DFT (r2SCAN) predicts that AgGaGeSe4 (space group No. 82) (remark: signs depend on the cell's orientation) has a nonlinear optical coefficient d14 of 56.3 pm/V and a nonlinear optical coefficient d31 of -15.8 pm/V.